r2SCAN+rVV10 predicts that adsorbed BF3 on a bare α-Al2O3 (0001) surface (adsorbed as the whole molecule, 0.73 per square nanometre) (remark: partly dissociated, with a bond stretched by over 18%) has an E_def,surf of 1.02 eV, an adsorbate deformation energy of 2.85 eV, an interaction energy between the deformed adsorbate and the deformed surface of -5.66 eV, a nonlocal dispersion component of E_ads of -0.22 eV, a ΔZPE_ads of 0.03 eV and a harmonic wavenumber of the highest-frequency adsorbate mode of 1303 cm-1.